Simulation summary

Q: What does LC-ωPBE-D3(BJ)/SMD//B3LYP-D4 with no outer waters and a literature proton hydration energy give for the aqueous equilibrium [Zr(OH)4(H2O)2] + C2F3O2⁻ + H⁺ ⇌ [Zr(C2F3O2)(OH)3(H2O)2] + H2O (ligand, in any protonation state: trifluoroacetate) (remark: not checked against measurements, and ωB97M-V/SMD's mean absolute error on binding constants is 8.1 log units)?
A: The decimal logarithm of the equilibrium constant K at 25 °C is 8.5.

Q: What does r2SCAN-D4//ωB97X-D3(BJ) give for the AlCl2⁺ + SiCl3 + 2e⁻ channel in electron ionization of gas-phase Al(SiCl3)Cl2 (remark: not checked against measurements)?
A: The thermochemical onset at 0 K is 10.69 eV.

Task: estimate the r2SCAN on HSE06 geometries result for the Si_i defect in beta-Si3N4 (charge -3, spin 1/2, about C3h symmetry, nucleus: Si with 4 N at 1.81 to 1.94 Å and 1 Si at 2.34 Å, 2.34 Å from the atom with the most spin, mean of 3 alike).
Answer: atomic spin population (Voronoi partitioning) -0.007 electrons

Q: What does r2SCAN+rVV10 give for benzene adsorbed on amorphous SiO2 with 4.1 F per nm² (coverage 0.69 per nm², intact) (remark: not checked against measurements; one small patch, and a learned potential made the glass; the surface is metastable, as it has a lower form)?
A: The adsorption energy, negative when adsorption is favourable is -0.52 eV.

Task: estimate the HSE06 result for the V_Hf–V_O pair in ferroelectric orthorhombic HfO2 (charge -1, spin 1/2, on the O site with 3 Hf at a mean 2.10 Å, about C1 symmetry, nucleus: Hf with 7 O at 2.06 to 2.25 Å, 3.79 Å from the atom with the most spin) (remark: this charge is never the stable one; the electron may be partly the host's own; the isotropic part lacks core polarization).
Answer: smallest-magnitude principal value of the ¹⁷⁷Hf hyperfine tensor -3.30 MHz, ¹⁷⁷Hf A-tensor eigenvalue of intermediate magnitude -6.59 MHz and ¹⁷⁷Hf HFC principal value A_ii (greatest in magnitude) -6.82 MHz

Task: estimate the HSE06 result for Sb-doped wurtzite GaN with Sb on 33.3% of cation sites (stress-free, one quasi-random Ga32Sb16N48 cell, single domain) (remark: not checked against measurements; functionals disagree widely).
Answer: 33 component of the piezoelectric stress tensor e -2.18 C m⁻²

Q: What does harmonic transition-state theory on RPBE//rev-vdW-DF2 give for CO2* → CO* + O* on Ru(0001) precovered with 9.8 × 10¹⁴ CO cm⁻² (1.02 nm² cell) (remark: the barrier may be too high, as the path starts above the reactants' lowest state)?
A: The log10(k_rev/s⁻¹) at 300 °C, per site at unit coverages is 1.2.

Q: What does ωB97M-V//ωB97X-D3(BJ) give for gas-phase Mo(OH)2 fragmentation yielding Mo(OH) and OH (remark: not checked against measurements)?
A: The bond dissociation energy (BDE) at 0 K is 4.27 eV.